compound & space group & case & method & remark & result \\
\hline
Si(100) slab with HBr uptake of 5.1 molecules per square nanometre, built from the bare p(2×2) surface with buckled dimers & - & removal of one surface atom as SiBr4(g), 1.18 nm² cell & r2SCAN+rVV10 & not checked against measurements; a rebuilt layer, which a real surface needn't reach; an upper bound & removal energy of the most easily removed site found, with surface species providing any ligands 3.14 eV \\
non-crystalline In-Zn oxide of metal composition In:Zn = 1:5 & - & O atom (bonded to 4 Zn at 1.94 to 2.00 Å) (the highest in coupling of 3 such), defect-free, quenched sample 3 & LAK on r2SCAN geometries & such values missed their lab check; a learned potential made the glass & electric quadrupole coupling constant C_Q of the O-17 nucleus 2.73 MHz \\
Ir & #225 & randomly distributed substitutional Ar on Ir sites, 5.8 per 100 lattice sites & GGA-PBEsol & - & minimum interatomic distance r$_{min}$ for Ar-Ar pairs 2.52 Å; shortest Ar–Ir distance 2.64 Å; minimum interatomic distance r$_{min}$ for Ir-Ir pairs 2.54 Å \\
the reaction Co(iPr-amd)2* → Co(CH3CH(CH2)NC(CH3)NCH(CH3)CH3)(iPr-amd)* + H* on Co/Si-terminated CoSi(100) precovered with 10.2 H per nm² & - & 1.56 nm² cell, iPr-amd: N,N'-diisopropylacetamidinate & RPBE//rev-vdW-DF2 & close to its periodic image, so may depend on the cell's size; may be bound too weakly, as this method favours another spin; the reactant is unbound in this method, so this means little & E$_a$ from the adsorbed reactant 0.82 eV \\
non-crystalline In-Zn oxide of metal composition In:Zn = 5:1 & - & In atom (bonded to 5 O; to 6 O without the defect; 2.80 Å from the defect) at an O vacancy (charge 0; the missing O was bonded to 3 In; nearest metals In at 1.5 Å, In at 1.9 Å, In at 2.7 Å, In at 2.8 Å and Zn at 2.9 Å) & LAK on r2SCAN geometries & such values missed their lab check, which had only other elements; a learned potential made the glass & ¹¹⁵In nuclear quadrupole coupling constant (C_Q) -219 MHz \\
CoSi$_2$ & - & open [11-2] step on the (111) surface, fluorite structure, unreconstructed, terrace ending in a whole Si-Co-Si layer, one layer high, from the vicinal (597) surface with terraces 13.2 Å wide, second lowest-energy edge termination in PBEsol at midway chemical potentials, whose least coordinated atom is Si with 5 neighbours, stoichiometric, mean over the Co atoms with 7 neighbours within 2.76 Å & GGA-PBEsol & - & z − z$_{bulk}$ (z along the outward normal of the vicinal surface) 0.02 Å; mean bond strain with respect to the bulk crystal -0.5 %; mean energy of the filled d states (E$_F$ set to zero) -2.19 eV \\
1.4×10²¹ cm⁻³ Si-doped InAlP$_2$ (P-4m2 host, Al-site dopant fraction 12.5%) & - & ordered alloy, periodic array of neutral dopants, at the undoped r2SCAN lattice, no spin-orbit coupling & TASK on r2SCAN geometries & the same calculation in HSE06 missed its lab check & c-axis electron conductivity mass of the pristine host under equivalent rigid-band n-type doping 0.381 mₑ; optical effective mass normal to c of the undoped host at the same electron density in the rigid-band approximation 0.504 mₑ \\
m-HfO$_2$ & - & defect pair of a sulfur atom occupying an oxygen lattice site and a magnesium atom occupying a hafnium lattice site, charge -1, spin 1/2, on the O site with 3 Hf at a mean 2.08 Å, about C1 symmetry, nucleus: O with 2 Hf at 2.05 Å, 1 Mg at 2.21 Å and 1 S at 2.31 Å, 2.31 Å from the atom with the most spin & r2SCAN on HSE06 geometries & this charge is never the stable one & oxygen-17 quadrupole coupling constant (QCC) -4.68 MHz; local spin population from Voronoi analysis 0.327 electrons \\
4H-SiC & P63mc & vacancy of C next to interstitial H, on the hexagonal site of C, net spin 1 μB at charge +2 and 0 μB at charge +1, in a metastable form at charge +1 & DD-r2SCAN & one charge is never the lowest (negative U) & charge-state transition level (+1/+2) referenced to the VBM 1.01 eV; charge-state transition level (+1/+2) under the CBM 2.49 eV \\
HfO$_2$ in its antipolar Pbca polymorph with 6.25% of the cation sites occupied by Sr, 3.12% O vacancies for compensation and a layered dopant arrangement filling adjacent cation planes in turn normal to the polar phase's c direction & - & stress-free, Hf30Sr2O62 cell & HSE06 on r2SCAN+rVV10 geometries & not checked against measurements & calculated VBM–CBM gap (counting any defect levels) 5.53 eV \\
the gas-phase ion-pair formation e⁻ + PCl2(SMe) → PCl2⁻ + SMe⁺ (rearranged) + e⁻ & - & - & B2GP-PLYP-D3(BJ)//ωB97X-D3(BJ) & not checked against measurements & thermochemical onset at 0 K 8.99 eV \\
wurtzite GaN & - & defect pair of a fluorine atom occupying a nitrogen lattice site and a boron atom occupying a gallium lattice site, charge +1, spin 1/2, about C1 symmetry, nucleus: Ga with 4 N at 1.93 to 1.96 Å, 3.15 Å from the atom with the most spin & PBEsol on HSE06 geometries & this charge is never the stable one & ⁶⁹Ga quadrupole coupling constant 2.69 MHz; local spin population from Voronoi analysis 0.011 electrons \\
polar o-phase (Pca21) Hf$_{0.5}$Zr$_{0.5}$O$_2$ (001) layer between two grounded Si-terminated CoSi$_2$ (001) contacts & - & 8 cation planes thick, ordered alloy, fluorite-type CoSi2 strained to fit the film, abrupt single-domain model, polarization counted from cubic fluorite, with 1/2 O added and 1/2 H added for each outermost cation at its top interface, polarized away from the top interface & r2SCAN+rVV10 & not checked against measurements; the electrode is strained by up to 5.1%; an electrode reconstructed & zero-field P$_z$ of the mid-film structure (cubic fluorite reference) 46.3 μC cm⁻²; electric flux density at the center of the film 44.1 μC cm⁻²; out-of-plane lattice strain in the center of the film relative to bulk under the same in-plane strain 0.2 % \\
theta-Al$_2$O$_3$ & - & defect pair of an oxygen-site vacancy and a gallium atom occupying an aluminum lattice site, charge +1, spin 1/2, on the Al site with 4 O at a mean 1.77 Å and the O site with 3 Al at a mean 1.83 Å, about Cs symmetry, nucleus: O with 3 Al at 1.76 to 1.83 Å, 3.34 Å from the atom with the most spin, mean of 2 alike & r2SCAN on HSE06 geometries & this charge is never the stable one & oxygen-17 quadrupole coupling constant (QCC) 4.16 MHz; local spin population from Voronoi analysis 0.021 electrons \\
the third transition state in the aqueous cleavage of the Si-N bond of Si(OH)F2-NHSiH3 (a cluster model of silicon nitride) by F⁻ with NH4⁺ & - & 3 further explicit waters, etchant at 1 mol/L, its parts already together, associative path; at this point: H transfer & ωB97M-V/SMD//B3LYP-D4 & - & Si-N Wiberg bond order (bond to the leaving group) 0.43; IAO atomic charge at the Si centre 1.98 e; net atomic charge of the leaving N from IAO population analysis -0.95 e \\
wet-chemical oxidation by aqueous ClO⁻ of the Si-H bond in SiF$_3$-H & - & 3 further explicit waters, etchant at 1 mol/L, multistep oxidation & r2SCAN-D4/SMD//B3LYP-D4 & this method missed its lab check; no saddle was found, so a constrained structure stands in for it & Gibbs energy of activation Δ‡G for TS1 measured from the isolated reactants (formation of the Si-O bond, 25 °C) 28.3 kJ/mol \\
cleavage of the Si–O bond by aqueous F⁻ in the Si(OH)$_2$F-OSiH$_3$ cluster model of SiO$_2$ & - & no further explicit waters, etchant at 1 mol/L, associative path & LC-ωPBE-D3(BJ)/SMD//B3LYP-D4 & this method missed its lab check; with so few waters the separated reactants lie too high, so the etchant seems too reactive & ΔG(separated reactants → reactant complex) at 25 °C -47.5 kJ/mol; Gibbs energy of activation Δ‡G for TS1 measured from the isolated reactants (formation of the Si-F bond, 25 °C) -24.2 kJ/mol; ΔG of the adduct intermediate with respect to the separate reactants at 25 °C -72.1 kJ/mol; relative free energy of TS2 at 25 °C (Si-O cleavage, separated reactants taken as zero) 2.7 kJ/mol; ΔG(separated reactants → product complex) at 25 °C -34.3 kJ/mol \\
HfSiO$_4$ & #141 & defect pair of a boron atom occupying a silicon lattice site and an aluminum atom occupying a silicon lattice site, in its lowest form at each charge & DD-r2SCAN & the supercell may bias an open shell's anisotropy; not checked against measurements & strain derivative of the defect formation energy, dE_f/dε, for biaxial tension in the (001) plane, q = -1, E$_F$ at the VBM 13 meV/%; dE_f/dε for uniaxial stress ∥ [100] (ε > 0 in tension, q = -1, E$_F$ = E$_{VBM}$, min. over orientations) -31 meV/%; max. dE_f/dε over orientations (uniaxial stress ∥ [100], tensile ε > 0, q = -1, E$_F$ = E$_{VBM}$) 44 meV/% \\
the reaction RhCl3* → RhCl2* + Cl* on Si-terminated MnP-type RhSi(011) (axes b < a < c) precovered with 12.6 Si per nm² & - & 1.58 nm² cell & RPBE//rev-vdW-DF2 & the surface itself rearranges; the layer rearranges into a higher form than its reference, and a lower one may exist; the search may have missed a lower arrangement of the layer; only an estimate, as no saddle converged; the clean surface's value is doubtful & TS energy shift, covered minus clean surface, gas-referenced -1.14 eV \\
loss of one F atom from adsorbed CF$_4$ to the W(110) surface, leaving CF$_3$* and F* & - & - & harmonic transition-state theory on r2SCAN+rVV10//rev-vdW-DF2 & the same calculation in rev-vdW-DF2 missed its lab check on barriers & log10 k$_{fwd}$ (s⁻¹) at 200 °C -0.1; log10 k$_{fwd}$ (s⁻¹) at 300 °C 2.2; log10 k$_{fwd}$ (s⁻¹) at 400 °C 3.8; 300 °C reverse rate constant per site at unit coverages, log10(k/s⁻¹) -13.7; log10 of the reactive sticking coefficient at 300 °C -10.8 \\
bixbyite Sc$_2$O$_3$ & - & silicon atom occupying an oxygen lattice site & DD-RSH-CAM & an unsure finite-size correction; the host's gap may be too wide & charge-state transition level (+4/+6) referenced to the VBM 3.50 eV; charge-state transition level (+4/+6) under the CBM 3.78 eV \\
bare monoclinic ZrO2(-111) & - & surface O atom (bonded to 3 Zr, and to Hf of the adsorbate; 0.8 Å below the adsorbate-free surface's top heavy atom) beside the adsorbed product of the step Hf(NMe2)3* → Hf(NMe2)2* + NMe2* (earlier: Hf(NMe2)4 dissociates at its bond to NMe2), coverage 0.75 per nm² & r2SCAN ΔSCF on r2SCAN+rVV10 geometries & its lab check passed, but had no case like this; the product may have lower forms & O 1s core-level binding energy (CLBE, from the surface's pre-adsorption vacuum level, aligned to one measured peak) 535.56 eV; O 1s core-level shift with respect to the substrate line 0.41 eV; initial-state component of the O 1s binding energy shift with respect to the substrate line 0.32 eV; final-state contribution to the O 1s core-level shift relative to the substrate peak 0.09 eV \\
non-crystalline Ga-Zn oxide of metal composition Ga:Zn = 2:1 & - & O atom (bonded to 1 Ga and 2 Zn; 2.78 Å from the defect) at an O vacancy (charge +2; the missing O was bonded to 2 Ga and 1 Zn; nearest metals Zn at 2.2 Å, Ga at 2.7 Å, Ga at 3.3 Å, Ga at 3.5 Å and Zn at 3.5 Å) & r²SCAN & not checked against measurements; a learned potential made the glass; without the cell's charged background, about 0.2 eV higher per unit of positive charge; with the core hole its sign may differ & initial-state O 1s core-level shift (CLS) from the mean O binding energy in the defect-free film -0.37 eV; O 1s BE shift (initial state only, same atom, defective minus pristine) 0.38 eV \\
zinc-blende ZnSe & - & iron atom occupying a zinc lattice site, in its lowest form at each charge & r²SCAN & not checked against measurements & V$_{rel}$ (q = 0) 0.7 Å³; biaxial strain coefficient of the formation energy, (001) plane, tensile strain positive, charge state q = 0 -2 meV/%; dE_f/dε (uniaxial stress ∥ [110], tensile ε > 0, q = 0) -1 meV/% \\